{"compound": "Na2Cu3Ge4O12", "space_group": "P-1", "method": "r2SCAN+U", "formation enthalpy [eV/atom]": -1.63}
{"compound": "Rb2MnTiS4", "space_group": "Fddd", "method": "r2SCAN+rVV10", "formation enthalpy [eV/atom]": -1.46}
{"compound": "Ta3AuC2", "space_group": "P6_3/mmc", "method": "DFT-r2SCAN", "formation enthalpy [eV/atom]": -0.54}
{"compound": "Y4ZrSb5", "space_group": "I4/mmm", "method": "r2SCAN+rVV10", "formation enthalpy [eV/atom]": -1.25}